DFT results

Calculations on Ca2MoN3 [P-1] with r2SCAN yield a vibrational Helmholtz energy A_vib at 50 K of 63 meV atom⁻¹, a vibrational Helmholtz energy A_vib at 100 K of 61 meV atom⁻¹, a vibrational Helmholtz energy A_vib at 200 K of 51 meV atom⁻¹, a vibrational Helmholtz energy A_vib at 298 K of 33 meV atom⁻¹, a vibrational Helmholtz energy A_vib at 600 K of -60 meV atom⁻¹ and a vibrational Helmholtz energy A_vib at 1000 K of -238 meV atom⁻¹.
With r2SCAN, we obtain for KAgP2O6 [P21/c] a vibrational Helmholtz energy A_vib at 50 K of 83 meV atom⁻¹, a vibrational Helmholtz energy A_vib at 100 K of 80 meV atom⁻¹, a vibrational Helmholtz energy A_vib at 200 K of 68 meV atom⁻¹, a vibrational Helmholtz energy A_vib at 298 K of 48 meV atom⁻¹, a vibrational Helmholtz energy A_vib at 600 K of -45 meV atom⁻¹ and a vibrational Helmholtz energy A_vib at 1000 K of -220 meV atom⁻¹.
Calculations on Sr3GdRhO6 [R-3c] with r2SCAN yield a vibrational Helmholtz energy A_vib at 50 K of 52 meV atom⁻¹, a vibrational Helmholtz energy A_vib at 100 K of 50 meV atom⁻¹, a vibrational Helmholtz energy A_vib at 200 K of 39 meV atom⁻¹, a vibrational Helmholtz energy A_vib at 298 K of 19 meV atom⁻¹, a vibrational Helmholtz energy A_vib at 600 K of -82 meV atom⁻¹ and a vibrational Helmholtz energy A_vib at 1000 K of -273 meV atom⁻¹.
Calculations on banalsite (Na2BaAl4Si4O16) [Iba2] with r2SCAN yield a vibrational Helmholtz energy A_vib at 50 K of 89 meV atom⁻¹, a vibrational Helmholtz energy A_vib at 100 K of 88 meV atom⁻¹, a vibrational Helmholtz energy A_vib at 200 K of 80 meV atom⁻¹, a vibrational Helmholtz energy A_vib at 298 K of 66 meV atom⁻¹, a vibrational Helmholtz energy A_vib at 600 K of -8 meV atom⁻¹ and a vibrational Helmholtz energy A_vib at 1000 K of -157 meV atom⁻¹.
With r²SCAN+U, we obtain for SrVO3 [I4/mcm] a vibrational Helmholtz energy A_vib at 50 K of 59 meV atom⁻¹, a vibrational Helmholtz energy A_vib at 100 K of 58 meV atom⁻¹, a vibrational Helmholtz energy A_vib at 200 K of 48 meV atom⁻¹, a vibrational Helmholtz energy A_vib at 298 K of 30 meV atom⁻¹, a vibrational Helmholtz energy A_vib at 600 K of -62 meV atom⁻¹ and a vibrational Helmholtz energy A_vib at 1000 K of -240 meV atom⁻¹.
Calculations on β-BiI with r²SCAN+rVV10 yield a vibrational Helmholtz energy A_vib at 50 K of 11 meV atom⁻¹, a vibrational Helmholtz energy A_vib at 100 K of -1 meV atom⁻¹, a vibrational Helmholtz energy A_vib at 200 K of -40 meV atom⁻¹, a vibrational Helmholtz energy A_vib at 298 K of -90 meV atom⁻¹, a vibrational Helmholtz energy A_vib at 600 K of -291 meV atom⁻¹ and a vibrational Helmholtz energy A_vib at 1000 K of -618 meV atom⁻¹.
Calculations on BaTa2O6 [Pbam] with r2SCAN yield a vibrational Helmholtz energy A_vib at 50 K of 63 meV atom⁻¹, a vibrational Helmholtz energy A_vib at 100 K of 61 meV atom⁻¹, a vibrational Helmholtz energy A_vib at 200 K of 50 meV atom⁻¹, a vibrational Helmholtz energy A_vib at 298 K of 31 meV atom⁻¹, a vibrational Helmholtz energy A_vib at 600 K of -65 meV atom⁻¹ and a vibrational Helmholtz energy A_vib at 1000 K of -246 meV atom⁻¹.
Calculations on Ti5TaC6 [C2/m] with r2SCAN yield a vibrational Helmholtz energy A_vib at 50 K of 81 meV atom⁻¹, a vibrational Helmholtz energy A_vib at 100 K of 81 meV atom⁻¹, a vibrational Helmholtz energy A_vib at 200 K of 76 meV atom⁻¹, a vibrational Helmholtz energy A_vib at 298 K of 65 meV atom⁻¹, a vibrational Helmholtz energy A_vib at 600 K of -2 meV atom⁻¹ and a vibrational Helmholtz energy A_vib at 1000 K of -143 meV atom⁻¹.